DFT results

TM gives Ba_Ca (6-fold site) in Ca4IrO6 [R-3c] (substituted fraction x = 1/16) (remark: doubtful: it includes the strain energy of another functional's geometry) an energy of substitution of 1.97 eV.

optB88-vdW gives Ba2HfSe4 [P2_1/m] a calculated largest gap near E_F of 2.182 eV and a calculated energy separation between the highest filled and lowest empty states of 2.182 eV.